Crystal  System  Functional  Remark  Result
tetragonal TiPbO3  Re-on-Pb substitution, at the chemical-potential limit giving the lowest formation energy, Δμ(Re) = 0 eV, Δμ(Pb) = -0.23 eV (elemental references)  r2SCAN with HSE06 band edges  not checked against measurements  formation energy at the VBM for charge state +5 -3.25 eV; formation energy at the VBM for charge state +4 -3.36 eV; formation energy at the VBM for charge state +3 -1.94 eV; formation energy at the VBM for charge state +2 -0.20 eV; formation energy at the VBM for charge state 0 3.63 eV; formation energy at the VBM for charge state -1 5.52 eV
bilayer of HfSSe (S-Hf-Se from the bottom) sliding from AbC AcB to AbC BaC stacking  bottom-up stacking notation, uppercase anions  rev-vdW-DF2  not checked against measurements; sensitive to the choice of valence shells  work of separation of the AbC BaC stacked bilayer 18.19 meV Å⁻²; ΔE_slide out of the AbC BaC stacking configuration 14.34 meV per unit cell; sliding energy barrier per unit area, starting from AbC BaC stacking 1.226 meV Å⁻²; ΔE_slide out of the AbC AcB stacking configuration 10.20 meV per unit cell; maximum lateral shear stress between the layers, starting from AbC BaC stacking 272 MPa
zb-AlN:Li,Si with Li on 12.5% and Si on 25% of cation sites  zero pressure, one Al30Si12Li6N48 SQS  r2SCAN+rVV10  not checked against measurements  energy above the wurtzite phase 80.1 meV per formula unit
elementary step Ru(acac)2(CO)2* → Ru(CH3C(O)CHC(CH2)O)(acac)(CO)2* + H* on Ru(10-15) with 5.9 O nm⁻² preadsorbed  1.69 nm² cell, acac: acetylacetonate  r2SCAN+rVV10//rev-vdW-DF2  the same calculation in rev-vdW-DF2 missed its lab check on clean surfaces' barriers; the layer rearranges into a higher form than its reference, and a lower one may exist; the search may have missed a lower arrangement of the layer; it binds differently on the clean surface  TS energy shift, covered minus clean surface, gas-referenced 2.46 eV
amorphous SiO2 with an OH coverage of 4.1 nm⁻²  etch step (*O)Si(OH)3 + H2O(g) + H2O(g) → *OH + H2O(g) + Si(OH)4(g) (H2O breaking the last Si-O back bond, with a second H2O as the proton's relay; once the site has reacted with 1 H2O), 1.45 nm² cell, Si site starting with 1.61, 1.62, 1.63 and 1.64 Å bonds to O  transition-state theory on ωB97M-V//r2SCAN+rVV10 with a CCSD(T) cluster correction  r2SCAN+rVV10 missed its lab check on barriers; a higher saddle may lie on the way; one patch of a glass that a learned potential made; one site of one small amorphous model; the products lie above the transition state; the surface is metastable, as it has a lower form  log10(k/s⁻¹) from the adsorbed state at 25 °C -19.7; log10(k/s⁻¹) from the adsorbed state at 250 °C -6.4; log10(k/s⁻¹) from the adsorbed state at 600 °C 0.6
single Au adatom at a type-A step edge (square microfacet) of Zr(0001)  -  DFT (PBEsol)  -  ΔE(terrace → step foot) -0.446 eV
amorphous multicomponent oxide with In, Ga and Zn cations in a mole ratio of 2:1:3  In atom (bonded to 5 O; 3.90 Å from the defect) at interstitial H (charge +1; as a hydroxyl; nearest metals Ga at 2.5 Å, In at 2.5 Å, Ga at 2.8 Å, Zn at 2.9 Å and In at 2.9 Å)  LAK on r2SCAN geometries  such values missed their lab check, which had only other elements; a learned potential made the glass  C_Q(¹¹⁵In) -152 MHz
reaction Rh(C2H4)2(acac)* → Rh(CH3C(O)CHC(CH2)O)(C2H4)2* + H* on Rh(100)  acac: acetylacetonate  RPBE//rev-vdW-DF2  -  activation barrier relative to the adsorbed reactant 0.70 eV; transition-state energy referenced to the vapor-phase reactant 0.62 eV